Calculated properties

RhO(cod)* → RhO* + cod* over the Rh(100) slab (cod: 1,5-cyclooctadiene) was studied in optB88-vdW//rev-vdW-DF2 (remark: this method puts whole depositions too far uphill), where its ΔrE for separately adsorbed species equals 0.49 eV.